DFT results

We ran r2SCAN+rVV10 on molybdenum replacing tantalum (Mo_Ta) in β-TaNO (1 in 8) (remark: doubtful: it includes the strain energy of another functional's geometry) and found that its substitution energy E_sub is 3.44 eV.

When tantalum replacing niobium (Ta_Nb) in NbC (I4/mmm) (under +0.75% of biaxial strain in the (001) plane, 1 in 16) is calculated with PBE, the substitution energy E_sub is -0.07 eV.

When tin replacing tantalum (Sn_Ta) in Ti3TaSi4 (Pmmm) (1 in 4) is calculated with LDA (remark: doubtful: it includes the strain energy of another functional's geometry), the substitution energy E_sub is 1.82 eV.

When titanium replacing zirconium (Ti_Zr) in SiZrO4 (I-4m2) (under -3.6% of biaxial strain in the (001) plane (on the ordered crystal's own axes), 1 in 5) is calculated with MACE-MPA-0 (machine-learned potential), the substitution energy E_sub is -0.14 eV.

We ran LDA on carbon replacing nitrogen (C_N) (next to 2 Nb and 4 Ta) in NbTaN2 (Pmm2) (1 in 16) and found that its substitution energy E_sub is 2.31 eV.

We ran PET-OMat-S (machine-learned potential) on Cd substituting for Al (next to 8 Al, 1 Nb, 1 Ta and 2 Ti) in TiTaNbAl9 (Fmm2) (1 in 27) and found that its substitution energy E_sub is 1.22 eV.

When arsenic replacing sulfur (As_S) (next to 3 Ta) in TaMoS2Se2 (P3m1) (1 in 8) is calculated with MACE-MPA-0 (machine-learned potential) (remark: doubtful: it includes the strain energy of another functional's geometry), the substitution energy E_sub is 1.53 eV.

When carbon replacing nitrogen (C_N) (next to 2 Ge and 2 Si) in Ge3Si3N8 (R-3m) (1 in 16) is calculated with r2SCAN, the substitution energy E_sub is 3.72 eV.

When indium replacing silicon (In_Si) (site 2 of 2) in SnSi2Ge3 (P3m1) (1 in 8) is calculated with r2SCAN (remark: doubtful: it includes the strain energy of another functional's geometry), the substitution energy E_sub is 0.29 eV.

We ran PBEsol on B substituting for C in TaC (F-43m) (1 in 16) (remark: doubtful: it includes the strain energy of another functional's geometry) and found that its substitution energy E_sub is 1.16 eV.

We ran PBE on phosphorus replacing carbon (P_C) in Al2Zr4CS (P-3m1) (1 in 4) (remark: doubtful: it includes the strain energy of another functional's geometry) and found that its substitution energy E_sub is -0.30 eV.

We ran vdW-DF2 on cadmium replacing copper (Cd_Cu) in delafossite InCuO2 (1 in 7) (remark: doubtful: it includes the strain energy of another functional's geometry) and found that its substitution energy E_sub is -0.21 eV.

We ran MACE-MPA-0 (machine-learned potential) on copper replacing zirconium (Cu_Zr) in Zr2SnHfO6S2 (Fmm2) (1 in 4) and found that its substitution energy E_sub is 7.95 eV.

We ran r2SCAN+D3(BJ)-ATM on F substituting for O (site 1 of 4) in MgZn3O4 (Cm) (under -2.4% of biaxial strain in the (11-20) plane, 1 in 16) (remark: doubtful: it includes the strain energy of another functional's geometry) and found that its substitution energy E_sub is 0.61 eV.

We ran optB88-vdW on antimony replacing selenium (Sb_Se) in β-InSe (1 in 16) (remark: doubtful: it includes the strain energy of another functional's geometry) and found that its substitution energy E_sub is 1.85 eV.

We ran SevenNet-0 (machine-learned potential) on Hg substituting for Ga in Ag2GaAlSe4 (I-4) (1 in 4) and found that its substitution energy E_sub is 1.36 eV.